Calculated properties

TaS₂(0001) on a MoN(101̄0) substrate, fit 2 by r2SCAN+rVV10 => W_sep 1.29 J/m^2, minimum interfacial distance 2.45 Å, work function difference (TaS₂ minus MoN) 1.74 eV
Fm-3m ZrN(100) on Im-3m Cr(100) by r2SCAN+rVV10 => W_sep 1.80 J/m^2, minimum interfacial distance 2.17 Å, work function difference (ZrN minus Cr) -1.60 eV
Fm-3m BaF2(110) on Pbca PdSe2(001) by r2SCAN+rVV10 => W_sep 0.256 J/m^2, minimum interfacial distance 3.00 Å, interface dipole (ID) -0.294 eV
RbF(100) on a CaCd₂Sb₂(0001) substrate by r2SCAN+rVV10 => W_sep 0.432 J/m^2, minimum interfacial distance 2.34 Å, interface dipole (ID) -1.76 eV
cubic ZnS(110) on a ZnAl₂Se₄(001) substrate, fit 4 by r2SCAN+rVV10 => W_sep 0.216 J/m^2, minimum interfacial distance 2.21 Å, interface dipole (ID) -0.900 eV
InS(010) on a CsCl(110) substrate by r2SCAN+rVV10 => W_sep 0.345 J/m^2, minimum interfacial distance 2.48 Å, interface dipole (ID) 2.12 eV
In₂Si₂O₇(110) on a tetragonal GeO₂(100) substrate by r2SCAN+rVV10 => W_sep 0.305 J/m^2, minimum interfacial distance 2.49 Å, interface dipole (ID) 0.478 eV
Ta(110) on MgAl2O4(001) (spinel structure) by r2SCAN+rVV10 (remark: this method failed a lab check: a work of adhesion's change between two substrates) => W_sep 0.960 J/m^2, effective work of adhesion min(W_sep, 2γ_metal) 0.963 J/m^2, contact angle 132 deg
NbGe₂(101̄0) on a CaS(100) substrate by r2SCAN+rVV10 (remark: this method failed a lab check: work of separation) => W_sep 0.980 J/m^2
Fm-3m K2Te(110) on Fd-3m MgAl2O4(110) by r2SCAN+rVV10 => W_sep 0.773 J/m^2, minimum interfacial distance 2.50 Å, interface dipole (ID) -1.52 eV
VN(100) on a Cu(100) substrate by r2SCAN+rVV10 => W_sep 1.73 J/m^2, minimum interfacial distance 2.06 Å, work function difference (VN minus Cu) -0.791 eV
In(101) on an InSiTe₃(0001) substrate by r2SCAN+rVV10 (remark: this method failed a lab check: work of separation) => W_sep 0.456 J/m^2
YZn(110) on a Nb(110) substrate by r2SCAN+rVV10 => W_sep 2.99 J/m^2, minimum interfacial distance 2.65 Å, work function difference (YZn minus Nb) -1.02 eV
Cr(110) on NaTaO3(120) (orthorhombic perovskite structure) by r2SCAN+rVV10 (remark: this method failed a lab check: a work of adhesion's change between two substrates) => W_sep 1.71 J/m^2, effective work of adhesion min(W_sep, 2γ_metal) 1.71 J/m^2, contact angle 117 deg
SrF₂(110) on a CaIn₂P₂(101̄0) substrate, fit 2 by r2SCAN+rVV10 => W_sep 0.492 J/m^2, minimum interfacial distance 2.32 Å, interface dipole (ID) -1.49 eV
AgInO₂(011̄2) on an AgScO₂(011̄2) substrate by r2SCAN+rVV10 => W_sep 1.95 J/m^2, minimum interfacial distance 2.13 Å, interface dipole (ID) 0.450 eV